formula; case; functional; remark; Zr 3d core-level shift relative to the perfect crystal [eV]; initial-state component of the zirconium 3d XPS chemical shift, referenced to the defect-free host [eV]; final-state term of the Zr 3d CLS (referenced to the defect-free bulk) [eV]
monoclinic zirconia; V_O–Ga_Zr complex, charge -1, on the O site with 3 Zr at 2.05 to 2.16 Å, atom: Zr with 6 O at 2.00 to 2.26 Å, 2.2 Å from the defect; r2SCAN ΔSCF; such values missed their lab check, which had only other elements; -0.45; -0.24; -0.21